Simulation summary

With HSE, we obtain for O vacancy close to the Ge(001)/Al2O3 interface (defect 6.0 Å deep in amorphous Al2O3 from its interface (no. 1) with the top surface of (001)-oriented Ge, at a site bound to 3 Al) (remark: one site in one model; this method missed its lab check) an isotropic HFCC (27Al) of the atom with the largest spin population, charge state +1 of 400.9 MHz.